First-principles data

compound, symmetry, case, theory, cleavage energy [J/m2]
Ge2NBr, Pmn21, "sheet, 2 layers", LDA, 0.19